## the reaction CH3OH* → CH3O* + H* on Ru(0001) precovered with 5.9 CO per nm², 1.02 nm² cell
optB88-vdW//rev-vdW-DF2 results
remark: the same calculation in rev-vdW-DF2 missed its lab check on clean surfaces' barriers; any barrier to entering the layer is left out
ETS − E(gas-phase reactant): -0.03 eV